When the initial uptake of tricarbonyl(trimethylenemethane)ruthenium after the inhibitor (dimethylamino)trimethylsilane (100 Pa; a full layer wherever it stays) on bare Ru(0001) versus 4H-SiC(0001), with one OH on each top Si atom (precursor partial pressure 10 Pa) is calculated with transition-state theory on r2SCAN+rVV10 (no better than guessing on published processes) (remark: this method missed its lab check on sticking probabilities; first steps on ideal surfaces, not a film's selectivity; this approach missed its lab check on selectivity; uptake on Ru(0001) is rough; uptake on hydroxylated SiC may be too high), the log₁₀(r(Ru(0001))/r(hydroxylated SiC)), T = 150 °C is 6.5, the log₁₀(r(Ru(0001))/r(hydroxylated SiC)), T = 250 °C is 4.9 and the log₁₀(r(Ru(0001))/r(hydroxylated SiC)), T = 350 °C is 3.8.